Computed values

- clean GaAs(110), strained by +3.0% in its plane, neutral Zn atom on Ga's site, 1.44 nm² cell: r²SCAN+rVV10 avg. Zn-host bond length (top atomic layer) 2.44 Å, ⟨d(Zn–host)⟩ for Zn in atomic layer 2 2.49 Å, mean Zn–host bond length d_avg at a site in the third atomic layer 2.48 Å, mean length of the Zn atom's bonds to the host in the fourth atomic layer 2.47 Å, mean Zn-host bond distance (Zn in the 6th atomic layer) 2.47 Å
- clean AlSb (110) facet, neutral Zn atom on Al's site, 1.61 nm² cell: r²SCAN+rVV10 avg. Zn-host bond length (top atomic layer) 2.61 Å, ⟨d(Zn–host)⟩ for Zn in atomic layer 2 2.67 Å, mean Zn–host bond length d_avg at a site in the third atomic layer 2.63 Å, mean length of the Zn atom's bonds to the host in the fourth atomic layer 2.63 Å, mean Zn-host bond distance (Zn in the 6th atomic layer) 2.63 Å